Q: What does r²SCAN give for ZrTa3CrN5 (R3m) (remark: doubtful: two programs disagree under PBEsol)?
A: The net magnetization is 0.26 μB per atom.